DFT results

- substitutional Zn atom in the top layer of Ru(101̄0): rev-vdW-DF2 perpendicular height of zinc measured from the outermost atoms of the clean surface 0.17 Å, distance of Zn from the ideal lattice position 0.17 Å, closest zinc–ruthenium contact distance 2.66 Å, net charge on zinc (Bader partitioning) 0.20 e, maximum host-atom displacement 0.05 Å
- substitutional Zn on one Al site 2.3 Å below the Al-terminated θ-CuAl₂(001) surface: rev-vdW-DF2 (remark: run without spin, though it may be magnetic) perpendicular height of zinc measured from the outermost atoms of the clean surface -2.35 Å, distance of Zn from the ideal lattice position 0.07 Å, closest zinc–copper contact distance 2.57 Å, closest zinc–aluminum contact distance 2.64 Å, net charge on zinc (Bader partitioning) -0.21 e, maximum host-atom displacement 0.12 Å
- one Zn atom replacing one Si atom 3.1 Å under the Si-terminated (011) face of PtSi, axis convention b < a < c: rev-vdW-DF2 perpendicular height of zinc measured from the outermost atoms of the clean surface -3.04 Å, distance of Zn from the ideal lattice position 0.04 Å, closest zinc–platinum contact distance 2.50 Å, closest zinc–silicon contact distance 2.85 Å, net charge on zinc (Bader partitioning) 0.55 e, maximum host-atom displacement 0.16 Å
- Mo(111) slab with a single Zn-for-Mo substitution at 5.2 Å depth: rev-vdW-DF2 perpendicular height of zinc measured from the outermost atoms of the clean surface -5.14 Å, distance of Zn from the ideal lattice position 0.06 Å, closest zinc–molybdenum contact distance 2.70 Å, net charge on zinc (Bader partitioning) -0.17 e, maximum host-atom displacement 0.04 Å